Crystal  Space group  System  Functional  Remark  Surface energy σ [J/m²]
monoclinic YPd4Cu6Au2  Cm  (30-1) facet  r2SCAN  -  1.5
monoclinic Sr4AcAsSe4  P21/m  (20-1) facet  r2SCAN+rVV10  -  0.6
monoclinic (CO2)(TeF6)2  C2/m  (150) facet  r2SCAN+rVV10  -  0.1
orthorhombic CdS2  Pbca  (106) facet  r2SCAN+rVV10  -  0.6
cubic LiNi2Al  Fm-3m  (111) facet  r2SCAN  -  1.7
cubic CoCuZnGa  F-43m  (110) facet  r2SCAN  -  1.3
rhombohedral Lu6MgPt7  R-3  (4-3-11) facet  r2SCAN  -  1.4
hexagonal ErMgAg  P-62m  (21-30) facet  r2SCAN  -  1.1
tetragonal Pt14AlGe  P4/mmm  (201) facet  r2SCAN  -  1.6
tetragonal Hg2SnGeAs4  I-4  (123) facet  r2SCAN+rVV10  -  0.7
tetragonal Hf2Ni  I4/mcm  (110) facet, without spin polarization  r2SCAN  -  2.2
Ba3PtO  Pm-3m  (110) surface  r2SCAN+rVV10  perhaps lowered by a distortion  0.6
Zn15Hf16RuO48  P1  (111) surface  r2SCAN  perhaps lowered by a distortion  1.6
W2FeNiB2  Pmn21  (112) surface  r2SCAN  -  3.1
CsAg5Se3  P42/mnm  (101) surface  r2SCAN  perhaps lowered by a distortion  0.4
triclinic AgMg8Cd7Te16  P1  (1-10) facet  r2SCAN  -  0.3
InGaTe2  R3m  (11-20) surface  r2SCAN+rVV10  -  0.3
Y5Ni2Bi  I4/mcm  (001) surface, no spin  r2SCAN  -  0.8
Mg4InGa7Te16  P-4  (112) surface  r2SCAN  -  0.4
triclinic BiW2Se3SBr2Cl  P-1  (001) facet  r2SCAN  -  0.0
tetragonal Hf3TiSi4O16  P-4m2  (110) facet  r2SCAN  -  1.4
hexagonal HfTi2N3  P63/mmc  (10-13) facet  r2SCAN  -  2.2
TiTa2Co2CuInSn2  Imm2  (051) surface, no spin  r2SCAN  may be polar  2.1
triclinic LaLu(BO3)2  P-1  (210) facet  r2SCAN  -  0.8